Simulation summary

orthorhombic CsNaTiO3 in #63 by r2SCAN -> bulk modulus B 62 GPa